DFT results

Within r2SCAN+rVV10, AgIn$_{2}$AsS$_{2}$ (space group I-4m2) is found to have a calculated density of 5.17 g cm⁻³, an energy above the lowest-energy combination of other phases of 53 meV per atom and a cohesive energy of 3.40 eV atom⁻¹.
beta-BiFeO3 (space group Pnma) was studied in HSE06, where its enthalpy of formation equals -1.39 eV atom⁻¹.
A magnesium interstitial defect in Ga$_{2}$BiP (space group I-42d) was studied in r2SCAN+rVV10 (remark: with one Ga atom pushed out of its site), where its voltage for inserting one magnesium atom equals -0.66 V and its volume occupied by a single inserted Mg atom equals 25.3 Å3.
K$_{3}$GaS$_{3}$ (space group P2$_{1}$/c) was studied in r2SCAN, where its r2SCAN high-frequency relative permittivity equals 3.40.